DFT results

We ran r2SCAN on a dilute solid solution of germanium in Co6Fe (space group C2/m, #12) and found that its ΔH_sol(Ge) is 0.03 eV, its ΔH_sol(Ge) at saturation is 0.41 eV and its lattice volume change per dissolved germanium atom is 1.5 Å^3.

We ran r2SCAN on a dilute solid solution of germanium in N5Ti8 (space group P-4m2, #115) and found that its ΔH_sol(Ge) is 2.33 eV, its ΔH_sol(Ge) at saturation is 3.89 eV and its lattice volume change per dissolved germanium atom is 18.4 Å^3.